Calculated properties

Crystal, Space group, Case, Method, Remark, Electron affinity (EA) [eV]
NiSeO3, Pnma, "(100) surface, ending in 2 O over O, from the bulk band edges", r2SCAN+U, -, 4.37
barium zinc antimonide (Ba₂ZnSb₂), "Ibam, #72", "(010) face, Ba termination above Sb, from the bulk band edges", HSE, -, 2.30
wurtz-stannite Cu₂MgSiS₄ (010) surface, -, "2 S termination above 2 Cu, from the bulk band edges", HSE, -, 2.88
barium zinc selenide (Ba₂ZnSe₃), "Pnma, #62", "(001) face, Zn termination above Se, from the bulk band edges", r2SCAN+rVV10, -, 3.38
C₆H₆CuN₅ (011) surface, "Pmmn, #59", "3 H (out of CuH₅) termination above C, N (out of C₂NH), C, C₂H (out of C₂NH), 2 N, N, half a layer of C, CuH₂ (out of CuH₅) and C, from the bulk band edges", r2SCAN+rVV10, -, 0.43
yttrium scandium nitride (YScN₂), "R3̄m, #166", "(101̄7) face, half a layer of Y termination above N, from the bulk band edges", HSE, -, 2.05
As1 Be1 P1 Sn1 (110) surface, "I2₁2₁2₁, #24", "As termination above BeSn, from the bulk band edges", r²SCAN, -, 4.16
δ-GeS2, I41/acd, "(110) surface, ending in half a plane of S over GeS, from the bulk band edges", r2SCAN+rVV10, -, 4.17
magnesium molybdenum oxide (MgMo₂O₅), "Cmcm, #63", "(001) face, O termination above Mo, from the bulk band edges", HSE, -, 3.68
BaPdWO6, P312, "(0001) surface, ending in half a plane of Ba over 3 O, from the bulk band edges", r²SCAN, -, 1.95
lanthanum vanadium oxide (La₃VO₆), "Cmc2₁, #36", "(100) face, half a layer of O termination above La, half a layer of O and LaVO₂, from the bulk band edges", HSE, -, 0.99
wurtz-stannite Cu₂ZnSiS₄ (230) surface, -, "half a layer of Cu₂ZnSiS₄ termination above Cu₂ZnSiS₄, from the bulk band edges", HSE, -, 3.14
Ag1 Al1 S1 Se1 (110) surface, "I2₁2₁2₁, #24", "Se termination above AgAl, from the bulk band edges", r²SCAN, -, 4.08
magnesium zinc tin fluoride (MgZnSnF₆), "P312, #149", "(101̄0) face, SnF₂ termination above Mg, from the bulk band edges", HSE, -, 1.98
calcium zirconium titanium nitride (Ca₂ZrTiN₄), "P2/m, #10", "(101̄) face, N termination above CaTi, from the bulk band edges", HSE, -, 2.86
Cs1 O12 P4 Tb1 (101̄) surface, "P2₁, #4", "half a layer of O termination above 2 O, half a layer of O and TbP, from the bulk band edges", r²SCAN, 4f levels left out, 2.34
Fe1 O6 Sb1 Sr2 (100) surface, "I4/m, #87", "2 O termination above Sr₂FeSbO₂, from the bulk band edges", r2SCAN+U, -, 4.09
Ba2ZrF8, Pnma, "(001) surface, ending in 2 F over F, from the bulk band edges", r²SCAN, -, 2.10
ordered GeTe₀.₈Se₀.₂ (111̄) surface, "C2/m, #12", "half a layer of Ge termination above Te, from the bulk band edges", HSE, -, 3.96
ordered SrSe₀.₅S₀.₅ (100) surface, "P4/mmm, #123", "half a layer of SrS termination above SrSe, from the bulk band edges", HSE, -, 1.74
BaNi(SO4)2, C2/m, "(11-1) surface, ending in half a plane of BaO2 over SO, from the bulk band edges", HSE, -, 1.48
ScTiSbO6, P-31c, "(11-20) surface, ending in 2 O over O, from the bulk band edges", HSE, -, 4.10
cesium rhenium oxide (CsReO₄), "Pnma, #62", "(001) face, 2 O termination above Cs, from the bulk band edges", HSE, -, 2.18
Sn2O(CN2), Pccn, "(100) surface, ending in half a plane of N over half a plane of C, Sn, half a plane of N and O, from the bulk band edges", r²SCAN, -, 3.58
Cd3 Se4 Te1 Zn2 (010) surface, "Imm2, #44", "Se termination above Zn, from the bulk band edges", r2SCAN+rVV10, -, 4.67
C₆H₆CuN₈O₄ (001) surface, "P2₁/c, #14", "N (out of ON₂) termination above N, CH, ON (out of ON₂) and N, from the bulk band edges", HSE, -, 4.06
barium manganese uranium oxide (Ba₂MnUO₆), "Fm3̄m, #225", "(210) face, O (out of Ba₂O₂) termination above MnUO₃ (out of MnUO₄) and Ba₂O₂, from the bulk band edges", r2SCAN+U, -, 2.85
As1 Ba1 K1 O4 (210) surface, "Pnma, #62", "O termination above O, from the bulk band edges", r²SCAN, -, 1.61
lanthanum zinc titanium oxide (La₂ZnTiO₆), "P2₁/c, #14", "(101̄) face, O termination above O and O, from the bulk band edges", HSE, -, 1.91
Ba3 Bi1 Ir1 O9 Ru1 (110) surface, "Cc, #9", "half a layer of Ba₂Bi₂ termination above O and 2 O, from the bulk band edges", HSE, -, 2.24
Cs2TeO4, Pnma, "(001) surface, ending in O over CsTeO, from the bulk band edges", r²SCAN, -, 3.50
Co1 S1 Sb1 (210) surface, "P2₁3, #198", "Co termination above Sb₂S₂, from the bulk band edges", r²SCAN, -, 4.33